Formula, Symmetry, Case, Theory, Remark, Result
"hydroxylated wurtzite ZnO(0001), with 5.6 bridging OH per nm²", -, "Zn atom (in C2H5O3Zn; bonded to C, and to 2 O of the surface) of the adsorbed product of the step O-ZnEt* + O3 → O-Zn(CH2CH2-OOOH)* (earlier: ZnEt2 binds at O-H and loses Et as C2H6), coverage 0.92 per nm²", r2SCAN on r2SCAN+rVV10 geometries, the slab has an unscreened polarization field; the product may have lower forms, "Bader charge of Zn (ground state) 1.03 e; Bader charge of Zn (with the core hole, counting its charge) 1.58 e; adsorbate's gain of Bader electrons with the core hole (which overstates the charge transfer) 0.26"
indium gallium zinc oxide InGaZnO4, P2/m, "P_O defect, Ga and Zn ordered in rows, charge -1, on the O site with 1 Zn at 1.98 Å and 3 In at 2.15 to 2.17 Å, atom: Zn with 4 O at 2.00 to 2.10 Å and 1 P at 2.17 Å, 2.2 Å from the defect", r²SCAN, -, Bader charge of Zn (ground state) 1.15 e; change in the Bader charge of Zn (from the perfect crystal) -0.18 e